Simulation summary

## AlSiTe (R-3m, no. 166), 2D slab, 1L
hybrid DFT (HSE06) results
computed E<sub>gap</sub>: 2.2 eV

## Ga<sub>4</sub>AlP<sub>2</sub>As<sub>3</sub> (P1, no. 1), neutral vacancy on the Ga sublattice (VGa) (site 3 of 4), 30-atom cell, μ<sub>i</sub> = μ<sub>i</sub>(pure element)
LAK results
remark: doubtful: it includes the strain energy of another functional's geometry
E<sub>form</sub>: 4.4 eV

## Ag3PSe4 (Pmn21), Ge substituting for P, 1 in 4
DFT (r2SCAN) results
unit-cell parameter a: 7.964 Å
unit-cell parameter b: 7.374 Å
lattice parameter c: 6.677 Å
mean distance between the dopant and its 4 nearest neighbours: 2.365 Å
ΔV<sub>atom</sub>/V<sub>atom</sub>: 0.534 %

## NbW<sub>3</sub>Mo<sub>2</sub>(110) surface (P4/mmm, no. 123), thickness t = 8.9 Å
r2SCAN+SOC results
remark: doubtful: it includes the strain energy of another functional's geometry
surface energy per unit area: 3.2 J/m²